First-principles data

PET-OMat-S (machine-learned potential) run on NaAgLi2Se2 in P-4m2 finished: G_H = 11.56 GPa, Young's modulus (Voigt–Reuss–Hill average) = 31.21 GPa, ΔE_mix vs. F-43m NaLiSe and F-43m AgLiSe = 5.920 meV/atom
DFT-LDA run on InGaN2 in Pmn21 finished: G_H = 78.59 GPa, Young's modulus (Voigt–Reuss–Hill average) = 204.0 GPa, Hill-averaged Poisson ratio = 0.298, H_V (empirical estimate) = 11.87 GPa, longitudinal wave velocity of the polycrystalline aggregate = 6.336 km/s, polycrystalline shear wave velocity = 3.398 km/s